Computed values

Crystal; Space group; Method; Energy of formation [eV per atom]
Zr3MoN5; P-1; hybrid DFT (HSE06); -1.4
tetragonal BiLa2S5; I4/mmm; r²SCAN+rVV10; -1.5